DFT results

r²SCAN run on nickel copper telluride (Ni3Cu3Te) [Amm2] finished: formation energy from the elements = -0.02 eV/atom